First-principles data

rev-vdW-DF2 gives CCuNO in R-3 a volume per atom of 12.8 Å^3/atom.